Formula & Space group & System & Method & Remark & Volume [Å³/atom] \\
\hline
Ba2AgLiTe2F2 & P-4m2 & - & r2SCAN meta-GGA & - & 25 \\
AgCuSnTe₃ & P2₁/m & uniaxial [100] strain of -1.6% & r2SCAN meta-GGA & - & 26 \\
Pt₂Au₃ & R-3m & - & PET-MAD-S 1.6 (machine-learned potential) & - & 17 \\
NpIr2Si2 & P4/nmm & +0.75% uniaxial strain along [001] & GGA-PBEsol & not the ground state & 16 \\